## monoclinic HfO₂ in P2₁/c, no. 14, iridium dopant on a hafnium site, charge -2, spin 1/2, about C1 symmetry, nucleus: Hf with 7 O at 2.05 to 2.27 Å and 1 Ir at 2.85 Å, 2.85 Å from the atom with the most spin
r²SCAN on HSE06 geometries results
remark: hardly checked against measurements for such a metal; this charge is never the stable one; the isotropic part lacks core polarization
A_iso(¹⁷⁷Hf): -4.68 MHz
¹⁷⁷Hf dipolar HFC A_dip (A∥ = A_iso + 2A_dip): -0.36 MHz